Computed values

B$_2$H$_6$ adsorbate on the clean (110) surface of molybdenum (coverage 0.89 per nm², reacted: split into B2H5 (on Mo) and H (on Mo), 2 B-H bonds opened) was studied in vdW-DF2, where its shortest B-Mo bond length between adsorbate and surface equals 2.36 Å.